First-principles data

According to LDA, Co3AgC (space group Pm-3m) has a D(E) averaged from about 0.2 eV below to about 0.2 eV above E_F of 1.355 states/eV per atom, a spin polarization around the Fermi energy of -77.43 % and a maximum atom-resolved spin moment of 0.712 μ_B.
According to MS0, tetragonal Ir2 Mg2 Y1 (space group I4/mmm, tetragonal) has a D(E) averaged from about 0.2 eV below to about 0.2 eV above E_F of 0.387 states/eV per atom.
At the r2SCAN level, rhombohedral Ga2 Mg1 Pt2 Zn2 (space group R-3m, rhombohedral) shows a D(E) averaged from about 0.2 eV below to about 0.2 eV above E_F of 0.221 states/eV per atom.
According to HSE06, tetragonal Ba1 In2 La1 (space group P4/mmm, tetragonal) has a D(E) averaged from about 0.2 eV below to about 0.2 eV above E_F of 0.513 states/eV per atom, an average v_F of 5.508 10⁵ m/s, a Hill-averaged shear modulus G_H of 18.44 GPa, an E_VRH of 46.85 GPa, an elastic constant C11 of 44.02 GPa and an elastic constant C12 of 28.79 GPa.
According to LDA, rhombohedral I6 Mo1 (space group R-3, rhombohedral) (at 8 GPa) has a D(E) averaged from about 0.2 eV below to about 0.2 eV above E_F of 0.565 states/eV per atom.
At the r²SCAN+rVV10 level, orthorhombic Pt1 Si2 V2 (space group Immm, orthorhombic) (at the lattice parameters of V2NiSi2) shows a D(E) averaged from about 0.2 eV below to about 0.2 eV above E_F of 0.474 states/eV per atom.
According to r2SCAN, TiCuAl4 (space group Amm2) has a D(E) averaged from about 0.2 eV below to about 0.2 eV above E_F of 0.313 states/eV per atom, a Drude ħω_p (rms average over x, y and z) of 4.050 eV and a ρ_0λ averaged over transport directions of 18.76 10⁻¹⁶ Ω m².
According to r2SCAN, orthorhombic Cu1 Ni1 Zr4 (space group Cmmm, orthorhombic) has a D(E) averaged from about 0.2 eV below to about 0.2 eV above E_F of 0.769 states/eV per atom, a Drude ħω_p (rms average over x, y and z) of 3.603 eV and a ρ_0λ averaged over transport directions of 15.43 10⁻¹⁶ Ω m².
At the rMS-RPBEl level, Sc3Cu2Zn (space group P4/mmm) (+1% uniaxial strain along [110], other dimensions held) shows a D(E) averaged from about 0.2 eV below to about 0.2 eV above E_F of 0.665 states/eV per atom, an E_strain of 0.234 meV/atom and a σ_uniaxial (tensile > 0) of 1.416 GPa.
According to PBEsol, Cu2HgGeSe2Te2 (space group Fmm2) has a D(E) averaged from about 0.2 eV below to about 0.2 eV above E_F of 0.099 states/eV per atom, a Hill-averaged shear modulus G_H of 21.80 GPa, an E_VRH of 58.22 GPa, a Voigt-Reuss-Hill Poisson ratio ν_VRH of 0.336, a polycrystalline longitudinal elastic wave velocity v_l of 3.635 km s⁻¹ and a S-wave velocity of the polycrystalline material of 1.808 km s⁻¹.
At the r2SCAN level, rhombohedral Au2 In1 Pd1 Sn2 (space group R3m, rhombohedral) shows a D(E) averaged from about 0.2 eV below to about 0.2 eV above E_F of 0.374 states/eV per atom, a Drude ħω_p (rms average over x, y and z) of 6.416 eV, an in-plane Drude plasma frequency of 6.588 eV, a c-axis Drude plasma frequency of 6.057 eV, a ρ_0λ averaged over transport directions of 11.76 10⁻¹⁶ Ω m² and an in-plane ρ_0 × λ (⊥ c) of 11.09 10⁻¹⁶ Ω m².
At the optB88-vdW level, NaCl-type CdSe (-2% (001) biaxial strain) shows a D(E) averaged from about 0.2 eV below to about 0.2 eV above E_F of 0.291 states/eV per atom, an average v_F of 4.045 10⁵ m/s, an E_strain of 7.381 meV/atom and a ⟨σ_∥⟩ (tension positive) of -2.670 GPa.
According to HSE12s, ZrNi2Si2 (space group I4/mmm) (-1.5% biaxial strain in the (110) plane) has a D(E) averaged from about 0.2 eV below to about 0.2 eV above E_F of 0.329 states/eV per atom, an E_strain of 6.244 meV/atom and a ⟨σ_∥⟩ (tension positive) of -5.074 GPa.
At the r2SCAN level, trigonal Ir2 Mg1 Sn2 (space group P-3m1, trigonal) (+0.75% (11-20) biaxial strain) shows a D(E) averaged from about 0.2 eV below to about 0.2 eV above E_F of 0.375 states/eV per atom, an E_strain of 1.560 meV/atom and a ⟨σ_∥⟩ (tension positive) of 1.768 GPa.
According to PBEsol, tetragonal Ge2 Ni1 Ta1 (space group P4/mmm, tetragonal) has a D(E) averaged from about 0.2 eV below to about 0.2 eV above E_F of 1.055 states/eV per atom, an average v_F of 3.033 10⁵ m/s, a Drude ħω_p (rms average over x, y and z) of 5.283 eV, an in-plane Drude plasma frequency of 5.965 eV, a c-axis Drude plasma frequency of 3.546 eV and a ρ_0λ averaged over transport directions of 8.116 10⁻¹⁶ Ω m².
At the r2SCAN level, cubic Au2 Hf1 Mg1 (space group Fm-3m, cubic) (at the lattice parameters of MgHfPd2) shows a D(E) averaged from about 0.2 eV below to about 0.2 eV above E_F of 0.436 states/eV per atom and an average v_F of 7.172 10⁵ m/s.